Simulation summary

* Fe2InB2 in Cmmm, using the Fe2AlB2 cell parameters: MACE-MPA-0 (machine-learned potential) lowest zone-center optical phonon frequency (negative if imaginary) 173.9 1/cm
* Al6N2P2SbAs in P1: GGA-PBEsol lowest zone-center optical phonon frequency (negative if imaginary) 79.39 1/cm
* Ag2CdSnSe4 in I-42m, +4.5% biaxial strain in the (110) plane: GAM lowest zone-center optical phonon frequency (negative if imaginary) 32.77 1/cm
* W4NiGaC2 in P-6m2: GGA-PBEsol lowest zone-center optical phonon frequency (negative if imaginary) 49.82 1/cm
* CdSbO2Cl in P21/m: GGA-PBEsol lowest zone-center optical phonon frequency (negative if imaginary) 68.55 1/cm, average ε∞ 4.835, n_avg (long-wavelength limit, mean over directions) 2.199
* GaAl3N3As in Cm: r²SCAN lowest zone-center optical phonon frequency (negative if imaginary) 112.7 1/cm
* cadmium oxide (CdO) in P3m1: r²SCAN lowest zone-center optical phonon frequency (negative if imaginary) 27.93 1/cm, average lattice thermal conductivity at 300 K 8.954 W/m·K, κph(300 K) perpendicular to the c axis 9.500 W/m·K, directionally averaged lattice thermal conductivity at 300 K without isotope scattering 9.256 W/m·K
* Sr2ZrSnO6 in Pm: HSE lowest zone-center optical phonon frequency (negative if imaginary) 56.18 1/cm
* ZnRh2In in Fm-3m, using the LiRh2In cell parameters: GGA-PBEsol lowest zone-center optical phonon frequency (negative if imaginary) 175.7 1/cm
* lithium orthovanadate (Li3VO4) in I-42m: AM05 lowest zone-center optical phonon frequency (negative if imaginary) 233.5 1/cm
* RbZnSb in F-43m: GGA-PBEsol lowest zone-center optical phonon frequency (negative if imaginary) 108.3 1/cm
* Ba2CrSbO6 in C2/m, on the lattice of Sr2CrSbO6: GGA-PBEsol lowest zone-center optical phonon frequency (negative if imaginary) 96.94 1/cm
* In4SnS3 in I4/mmm: HSE lowest zone-center optical phonon frequency (negative if imaginary) -40.86 1/cm
* LaCdAsO in P4/nmm, using the LaZnAsO cell parameters: SevenNet-0 (machine-learned potential) lowest zone-center optical phonon frequency (negative if imaginary) 52.68 1/cm
* LaNiGe in P-6m2: HSE lowest zone-center optical phonon frequency (negative if imaginary) 97.58 1/cm
* K7TaO6 in R3: r²SCAN lowest zone-center optical phonon frequency (negative if imaginary) 18.50 1/cm, average ε∞ 3.143, n_avg (long-wavelength limit, mean over directions) 1.773, birefringence n∥ − n⊥ relative to the optic axis -0.058
* iridium oxide (IrO2) in P4_2/mnm, +1% uniaxial deformation along [100]: GGA-PBEsol lowest zone-center optical phonon frequency (negative if imaginary) 178.1 1/cm
* ordered YIn1.5Al1.5 in Pmmm: MACE-MPA-0 (machine-learned potential) lowest zone-center optical phonon frequency (negative if imaginary) 68.98 1/cm
* Ga4GeAs2Se in I-42m: r²SCAN lowest zone-center optical phonon frequency (negative if imaginary) 75.74 1/cm
* NbPt in Pmma, -0.8% uniaxial deformation along [001]: SevenNet-0 (machine-learned potential) lowest zone-center optical phonon frequency (negative if imaginary) 63.44 1/cm
* B2 TiRu, shear strain of +6.75% between the [001] and [110] directions: vdW-DF2 lowest zone-center optical phonon frequency (negative if imaginary) 182.9 1/cm
* WO3 in P21/c, +3.6% shear strain between [001] and [010]: HSE lowest zone-center optical phonon frequency (negative if imaginary) 35.78 1/cm
* Si2S3O in C2, (010) biaxial strain, ε = +2%: HSE lowest zone-center optical phonon frequency (negative if imaginary) 97.48 1/cm
* Cu2CdSnS2Te2 in Fmm2, at p = 2 GPa: PET-OMat-S (machine-learned potential) lowest zone-center optical phonon frequency (negative if imaginary) 39.26 1/cm